DFT results

Calculations on the (110) surface of HfS2 (I-42d) (5.8 Å film) with DFT-PBE (remark: doubtful: the cells may differ in a second way, such as a distortion that only some of them made, so their differences needn't come from the stated change) yield a surface energy σ of 0.00 J/m^2.

Calculations on α-sodium vanadium trioxide(001) surface (8.3 Å film) with MACE-MPA-0 (machine-learned potential) yield a surface energy σ of 0.42 J/m^2.

Calculations on MnP-type zirconium monotelluride(010) surface (5.6 Å film) with PET-OMat-S (machine-learned potential) yield a surface energy σ of 0.83 J/m^2.

With revTPSS, we obtain for wurtzite indium monoantimonide(11-20) surface (4.6 Å film) (remark: doubtful: it includes the strain energy of another functional's geometry) a surface energy σ of 0.30 J/m^2.

Calculations on the (100) surface of NaYBi (I4/mmm) (9.6 Å film) with DFT-PBEsol yield a surface energy σ of 0.65 J/m^2.

Calculations on titanium(III) nitride(110) surface (7.4 Å film) with MEAM (force field) yield a surface energy σ of 3.27 J/m^2.

As measured, SiO2 (quartz, P3121) has a mean surface energy of 0.78 J/m² (powder). Calculations on the (0001) surface of low quartz (silicon(IV) oxide) (9.1 Å film) with DFT-PBEsol yield a surface energy σ of 2.38 J/m^2.

Calculations on rhombohedral MgCdTe2(11-20) surface (R3m, No. 160) (11.6 Å film) with PBE+D3 (remark: doubtful: it includes the strain energy of another functional's geometry) yield a surface energy σ of 0.39 J/m^2.